compound, space group, system, method, remark, result
high-temperature trivanadium pentoxide, -, -, DFT (PBEsol), -, minimum distance from O to its nearest neighbors 1.836 Å; maximum first-shell O–neighbour separation r_max 2.109 Å
monoclinic Mg3O8Zn5, Pm, -, DFT-LDA, -, minimum distance from O to its nearest neighbors 1.939 Å; maximum first-shell O–neighbour separation r_max 1.972 Å
monoclinic GeO8Si2Zr, C2/m, -, r2SCAN meta-GGA, -, minimum distance from O to its nearest neighbors 1.759 Å; maximum first-shell O–neighbour separation r_max 2.041 Å
tetragonal Ba2O6SnTa, P4/mmm, +1.5% biaxial strain parallel to (001), DFT (PBEsol), "doubtful: the k-mesh, or the interpolation on it, may be too coarse", minimum distance from O to its nearest neighbors 1.988 Å; maximum first-shell O–neighbour separation r_max 2.124 Å
HfZr2O6, C2, -, DFT (PBEsol), -, minimum distance from O to its nearest neighbors 1.936 Å; maximum first-shell O–neighbour separation r_max 1.956 Å
Pb3Zr2TiO9, Pm, -, DFT (PBEsol), -, minimum distance from O to its nearest neighbors 1.776 Å; maximum first-shell O–neighbour separation r_max 2.244 Å
TaVO5, P2/m, -, DFT (PBEsol), -, minimum distance from O to its nearest neighbors 1.659 Å; maximum first-shell O–neighbour separation r_max 1.973 Å
orthorhombic O8TaW2, Amm2, -, DFT (PBEsol), doubtful, minimum distance from O to its nearest neighbors 1.891 Å
SnGe3O8, P2, -, DFT (PBEsol), -, minimum distance from O to its nearest neighbors 1.859 Å; maximum first-shell O–neighbour separation r_max 2.100 Å
monoclinic C2Li3NaO6, C2/m, -, DFT (PBE), -, minimum distance from O to its nearest neighbors 1.292 Å; maximum first-shell O–neighbour separation r_max 1.314 Å
monoclinic CdO2Sn, P21/m, -, r2SCAN meta-GGA, -, minimum distance from O to its nearest neighbors 2.050 Å; maximum first-shell O–neighbour separation r_max 2.430 Å
monoclinic O9Pb3SnTi2, Cm, -, DFT-LDA, -, minimum distance from O to its nearest neighbors 1.807 Å; maximum first-shell O–neighbour separation r_max 2.094 Å